Calculations on calcium tantalum niobium phosphide (Ca4TaNbP6) (C2) with PBEsol yield a V/N of 25.0 Å^3/atom.
With rev-vdW-DF2, we obtain for YCuAu2 (I4/mmm) (remark: doubtful: it includes the strain energy of another functional's geometry) a ΔHf of -0.55 eV per atom.
With PET-OMat-S (machine-learned potential), we obtain for L12 MnPt3 (Pm-3m) (-1.6% biaxial strain in the (110) plane) a strain energy per atom of 7.780 meV/atom and an avg. in-plane stress (+ = tension) of -5.286 GPa.
With LDA, we obtain for Sb4S2TeSe3 (Pm) (remark: doubtful: it includes the strain energy of another functional's geometry) a Sb2STe2–Sb2SSe2 mixing energy (R-3m endmembers as reference) of 9.878 meV/atom.
Calculations on AgZnAlS3 (Cm) with r²SCAN yield a lowest q = 0 optical phonon frequency ν_opt (minus sign if imaginary) of 48.79 cm⁻¹.
With BLYP+D3(BJ), we obtain for Ba2MgS2Br2 (I4/mmm) (remark: without LO-TO splitting) a maximum zone-center phonon frequency (no LO-TO splitting) of 392 cm⁻¹.
With PBEsol, we obtain for SnCSi (Imm2) (-1.2% (001) biaxial strain) a V/N of 16.8 Å^3/atom.
Calculations on intermetallic TaMnCoAl (F-43m) with evGW0@r2SCAN yield a calculated VBM–CBM gap of 0.26 eV.